{"compound": "In dangling bond (backed by two As and two O) with added Cl near the interface of Al2O3 on In-terminated InAs(001)", "system": "1.0 Å into the InAs from interface 1, the upper cation-terminated (001) face of InAs against Al2O3", "method": "HSE06", "remark": "one site in one model; the site was built around H, so may be tight; a lower structure may be missing; the passivant also bonds to other atoms; includes a wider rearrangement of the stack; not checked against measurements", "binding energy (positive if bound) relative to a free Cl atom (Fermi level at the VBM of InAs) [eV]": 1.01, "binding energy (positive if bound) relative to a free Cl atom (Fermi level at mid-gap of InAs) [eV]": 1.14, "binding energy (positive if bound) relative to a free Cl atom (Fermi level at the CBM of InAs) [eV]": 1.26}
{"compound": "V_O–Cl complex near the Si(001)/HfO2 interface", "system": "0.3 Å into the amorphous HfO2 from interface 1, the upper (001) face of Si against HfO2", "method": "HSE06", "remark": "one site in one model; the defect moves or rebonds away from this site; a nearby site is lower; includes a wider rearrangement of the stack; not checked against measurements", "binding energy (positive if bound) relative to a free Cl atom (Fermi level at the VBM of Si) [eV]": 4.33, "binding energy (positive if bound) relative to a free Cl atom (Fermi level at mid-gap of Si) [eV]": 3.76, "binding energy (positive if bound) relative to a free Cl atom (Fermi level at the CBM of Si) [eV]": 3.20}